First-principles data

ordered Ge₀.₅Si₀.₅O₂ [P2₁]
functional: DFT (PBEsol)
mean atomic volume: 14.8 Å³/atom